Simulation summary

1. rhombohedral InGaSbBi (space group R3m), neutral vacant In site, 28-atom supercell, referenced to the pure elements: RPBE formation energy 1.23 eV
2. tetragonal MnFe₃ (space group P4/mmm), neutral antisite Fe on the Mn sublattice, 32-atom cell, Fe-rich growth conditions: PET-OMat-S (machine-learned potential) formation energy 0.05 eV
3. tetragonal Sr₂HfSnO₆ (space group I4/m), neutral vacant O site (4-fold site), 30-atom supercell, referenced to the pure elements: PBEsol formation energy 4.64 eV
4. trigonal ZrSnSe₄ (space group P3̄m1), neutral antisite Sn on the Zr sublattice, 24-atom supercell, referenced to the pure elements: PET-MAD-S 1.6+D3(BJ) (machine-learned potential) formation energy 3.71 eV